First-principles data

PBEsol+SOC gives TaV5 in Cmmm (on the lattice of TaW5) a mean density of states in a window of roughly ±0.2 eV centred on EF of 1.978 states/eV per atom.
r2SCAN predicts that Nb2Hf2GeSi in P4mm (on the lattice of Nb2Ti2GeSi) has a mean density of states in a window of roughly ±0.2 eV centred on EF of 0.542 states/eV per atom.
LDA gives W₅GeSi₄ in P4/mmm (remark: doubtful) a mean density of states in a window of roughly ±0.2 eV centred on EF of 0.912 states/eV per atom.
PBEsol predicts that tantalum molybdenum tin phosphide (Ta₃MoSnP₃) in Amm2 (keeping the Ta₃MoAsP₃ lattice) has a mean density of states in a window of roughly ±0.2 eV centred on EF of 0.380 states/eV per atom.
PBEsol predicts that PdS2F in C2221 has a mean density of states in a window of roughly ±0.2 eV centred on EF of 0.383 states/eV per atom, a VRH shear modulus G of 25.71 GPa, a VRH Young's modulus of 70.05 GPa, an isotropic Poisson ratio (VRH) of 0.362, a longitudinal wave speed cL in a polycrystal of 4.922 km/s and a polycrystalline shear wave velocity of 2.287 km/s.
PBEsol gives barium niobium gold arsenide (BaNbAuAs₂) in I4̄m2 a mean density of states in a window of roughly ±0.2 eV centred on EF of 0.877 states/eV per atom, a VRH shear modulus G of 26.37 GPa, a VRH Young's modulus of 70.01 GPa, a single-crystal elastic constant C11 of 110.6 GPa, a single-crystal elastic constant C12 of 74.82 GPa and a single-crystal elastic constant C13 of 44.68 GPa.
PBEsol+D3(BJ) predicts that indium tin antimonide (InSnSb) in F4̄3m (keeping the InSnBi lattice) has a mean density of states in a window of roughly ±0.2 eV centred on EF of 0.437 states/eV per atom and a ⟨vF⟩ of 6.781 10⁵ m/s.
AM05+SOC gives manganese silicide (Mn₃Si) in Fm3̄m (remark: doubtful) a mean density of states in a window of roughly ±0.2 eV centred on EF of 1.040 states/eV per atom, a largest atomic spin magnetic moment of 2.183 μ_B and a maximum magnitude of the site-projected orbital moment of 0.014 μ_B. In the lab, it shows an ordered moment of 0.2 μB (Heusler type, for Mn, Mn II site, approximate).